Computed values

KTaN<sub>2</sub> [I-42d, No. 122], gap: own, wavelength: 589, thickness: 500
functional: r2SCAN
computed offset of the absorption edge above E<sub>g</sub>: 0.08 eV
computed Kane parameter E<sub>p</sub> for the transition across the lowest direct bandgap: 1.27 eV
RI at 589 nm: 2.50
birefringence Δn at 589 nm: 0.037

CuAlTe<sub>2</sub> (copper aluminum telluride) [I-42d, No. 122], gap: HSE06, wavelength: 800, thickness: 500
functional: an independent-particle absorption spectrum (r2SCAN, shifted to HSE06's gap)
computed offset of the absorption edge above E<sub>g</sub>: 0.09 eV
RI at 800 nm: 2.98
birefringence Δn at 800 nm: 0.007
observed: refractive index 3.3 (chalcopyrite)

NbOBr<sub>2</sub> (niobium oxide dibromide) [P-1, No. 2], gap: HSE06, wavelength: 589, thickness: 500
functional: an independent-particle absorption spectrum (r2SCAN, shifted to HSE06's gap)
computed offset of the absorption edge above E<sub>g</sub>: 0.31 eV
RI at 589 nm: 2.59
birefringence Δn at 589 nm: 0.687

Ca<sub>2</sub>Ag<sub>2</sub>Sn<sub>2</sub>Te<sub>5</sub> [P-3m1, No. 164], gap: HSE06, wavelength: 589, thickness: 500
functional: an independent-particle absorption spectrum (r2SCAN+rVV10, shifted to HSE06's gap)
computed offset of the absorption edge above E<sub>g</sub>: 0.31 eV
polarization-dependent absorption edge shift: 0.09 eV
α(589 nm): 22.56 per μm
maximum theoretical power conversion efficiency (PCE) of a solar absorber layer 500 nm thick: 26.1 %
RI at 589 nm: 4.87
birefringence Δn at 589 nm: 0.407

NbReO<sub>6</sub> [I4mm, No. 107], gap: HSE06, wavelength: 589, thickness: 500
functional: an independent-particle absorption spectrum (r2SCAN, shifted to HSE06's gap)
computed offset of the absorption edge above E<sub>g</sub>: 1.09 eV
RI at 589 nm: 2.78
birefringence Δn at 589 nm: 0.544

Ba2AgPS [P63/mmc], gap: HSE06, wavelength: 589, thickness: 500
functional: an independent-particle absorption spectrum (r2SCAN, shifted to HSE06's gap)
computed offset of the absorption edge above E<sub>g</sub>: 0.35 eV
polarization-dependent absorption edge shift: 0.73 eV
α(589 nm): 7.74 per μm
maximum theoretical power conversion efficiency (PCE) of a solar absorber layer 500 nm thick: 22.3 %

CaMgGe [P4/nmm, No. 129]
functional: an independent-particle absorption spectrum (r2SCAN, shifted to G0W0's gap)
computed offset of the absorption edge above E<sub>g</sub>: 0.21 eV

CaBr2O4 [C2/m], gap: HSE06, wavelength: 589, thickness: 500
functional: an independent-particle absorption spectrum (r2SCAN, shifted to HSE06's gap)
computed offset of the absorption edge above E<sub>g</sub>: 0.08 eV
polarization-dependent absorption edge shift: 0.87 eV
α(589 nm): 0.00 per μm
maximum theoretical power conversion efficiency (PCE) of a solar absorber layer 500 nm thick: 5.4 %
RI at 589 nm: 2.08
birefringence Δn at 589 nm: 0.657

BaCaSi [Pnma], gap: own, wavelength: 589, thickness: 500
functional: r2SCAN
computed offset of the absorption edge above E<sub>g</sub>: 0.03 eV
computed Kane parameter E<sub>p</sub> for the transition across the lowest direct bandgap: 0.90 eV
polarization-dependent absorption edge shift: 0.41 eV
α(589 nm): 42.19 per μm
maximum theoretical power conversion efficiency (PCE) of a solar absorber layer 500 nm thick: 18.5 %
RI at 589 nm: 3.63

Nb2TeSI2 [Imm2], gap: G0W0, wavelength: 1064, thickness: 500
functional: an independent-particle absorption spectrum (r2SCAN+rVV10, shifted to G0W0's gap)
computed offset of the absorption edge above E<sub>g</sub>: 0.05 eV
polarization-dependent absorption edge shift: 0.28 eV